Simulation summary

V2Cr2Tl3KCl10F2 in P1, (10-2)-oriented surface; DFT-r2SCAN (remark: perhaps lowered by a distortion); surface energy: 0.50 J/m²
CuGaCOCl4 in P-1, (102) surface; r2SCAN+rVV10 (remark: perhaps lowered by a distortion); surface energy: 0.33 J/m²
Al8Ag6S15 in F23, (111)-oriented surface; r2SCAN+rVV10 (remark: may be polar); surface energy: 0.38 J/m²
Dy2Ca3Ge3O12 garnet, (110)-oriented surface; DFT-r2SCAN; surface energy: 1.67 J/m²
Th2RhCu2 in Cmcm, (111) surface; DFT-PBEsol; surface energy: 1.37 J/m²
Cd15PbGe8Si8P32 in P-4, (201) surface; DFT-r2SCAN (remark: may be polar); surface energy: 0.82 J/m²
GaTlLiKF6 in F-43m, (331)-oriented surface; DFT-r2SCAN; surface energy: 0.42 J/m²
BiP9 in P2_1/c, (001)-oriented surface; DFT-r2SCAN; surface energy: 0.07 J/m²
Ga2BeSiN4 in I-4, (103)-oriented surface; DFT-r2SCAN (remark: may be polar); surface energy: 2.92 J/m²
In7Pd16Y6 in Fm-3m, (311)-oriented surface; DFT-r2SCAN; surface energy: 1.32 J/m²
ThYSi2 in P2_1/m, (001)-oriented surface; DFT-r2SCAN; surface energy: 1.13 J/m²
NaZr2N3 in Immm, (010) surface; DFT-r2SCAN; surface energy: 0.92 J/m²
B20 CoGe in P213, (111) surface; DFT-r2SCAN; surface energy: 1.42 J/m²
CuRbTe in P4/nmm, (110)-oriented surface; r2SCAN+rVV10; surface energy: 0.28 J/m²
IrTi in Cmcm, (131)-oriented surface; DFT-r2SCAN; surface energy: 2.24 J/m²
C14 Zn2Mg, (20-21)-oriented surface; DFT-r2SCAN; surface energy: 0.99 J/m²